Crystal	Symmetry	Case	expt.	Functional	Remark	Result
Au-Ag-Sn compound AuAg₄Sn	Amm2, no. 38	(010) facet, 9.2 Å thin film	-	AM05	-	WF 4.2 eV
Rh-Pt-Al compound RhPt₄Al₅	P4/m, no. 83	(101) facet, 5.6 Å thin film	-	HISS	-	WF 4.6 eV
Ti-Au compound TiAu	P4/mmm, no. 123	neutral Hᵢ, calculated in a cell of 32 atoms	-	r2SCAN	-	displacement d_max of the most displaced host atom 0.156 Å
silver indium tin antimonide (Ag₁₀In₃SnSb₂)	Pm, no. 6	neutral V_Sb (next to 5 Ag, 2 In and 2 Sn), 32-atom cell, chemical potentials of the pure elements	-	SOGGA	doubtful: it includes the strain energy of another functional's geometry	formation enthalpy 1.2 eV
Ca-Pd-Au compound Ca₂Pd₃Au	R3̄m, no. 166	neutral Ca_Au, calculated in a cell of 24 atoms	-	rMS-RPBEl	-	mean density of states in a window of roughly ±0.4 eV centred on EF 0.412 states/eV per atom
SnGe3Si12	Cm	-	-	HSE06	-	computed largest Eg near the Fermi energy 0.418 eV; computed energy separation between the highest filled and lowest empty states 0.418 eV
Cs4HClBr2	P2/m	neutral H vacancy, 32-atom cell	-	HSE06	-	mean radial displacement of the defect's first coordination shell (positive outward) 0.164 Å; displacement d_max of the most displaced host atom 0.184 Å
tin dioxide (SnO₂)	Pnma, no. 62	(001) facet, 16.9 Å thin film	SnO2 (P42/mnm): electron affinity 4.8 eV	PBEsol+D3	-	E_vac − E_CBM 6.5 eV